DFT results

compound, symmetry, case, method, remark, result
PdNi4, I4/mmm, "(110) surface, 9.0 Å film", HISS, "doubtful: the cells may be in different spin or electronic states, so their differences needn't come from the stated change", density of states within about 0.2 eV of the Fermi level 0.163 states/eV per atom; spin polarisation near the Fermi level 5.48 %; largest spin moment on one atom 1.028 μB
MgRuO4, -, "(001)-oriented film, about 8 Å thick ({101} on the underlying tetragonal axes), with Se for the outermost O", DFT-LDA, -, density of states within about 0.2 eV of the Fermi level 0.689 states/eV per atom; spin polarisation near the Fermi level 18.53 %; largest spin moment on one atom 0.816 μB
Ba2PtAl(11-20) surface, R3m, 4.4 Å film, HSEsol, doubtful, density of states within about 0.2 eV of the Fermi level 0.381 states/eV per atom
PdAl, -, "(110)-oriented film, about 10 Å thick, with Ga for the outermost Al", hybrid DFT (HSE06), doubtful, density of states within about 0.2 eV of the Fermi level 0.367 states/eV per atom
ScRhCuAl(110) surface, F-43m, 6.5 Å film, DFT (PBEsol), -, density of states within about 0.2 eV of the Fermi level 0.624 states/eV per atom
Pt8PdAl2(001) surface, C2/m, 11.9 Å film, hybrid DFT (HSE06), -, density of states within about 0.2 eV of the Fermi level 0.562 states/eV per atom
Ir4Al, -, "(100)-oriented film, about 9 Å thick ({310} on the underlying cubic axes), with Co for the outermost Ir", BEEF-vdW, -, density of states within about 0.2 eV of the Fermi level 1.077 states/eV per atom; spin polarisation near the Fermi level -17.69 %; largest spin moment on one atom 1.875 μB
MgHfZrPd, P4mm, -, BLYP, -, density of states within about 0.2 eV of the Fermi level 0.600 states/eV per atom; mean Fermi velocity 4.399 10⁵ m/s
ordered W0.5Mo0.5Si0.5Ge1.5, Cm, -, hybrid DFT (HSE06), -, density of states within about 0.2 eV of the Fermi level 0.075 states/eV per atom
ThPd2Ge2, -, "(100)-oriented film, about 8 Å thick", DFT (r2SCAN), -, density of states within about 0.2 eV of the Fermi level 0.703 states/eV per atom
Nb7Mo, I4/mmm, "(100) surface, 11.5 Å film", optB88-vdW, -, density of states within about 0.2 eV of the Fermi level 1.136 states/eV per atom
RuNi2Cu2, R-3m, "(10-11) surface, 8.8 Å film", r2SCAN+SOC, -, density of states within about 0.2 eV of the Fermi level 1.101 states/eV per atom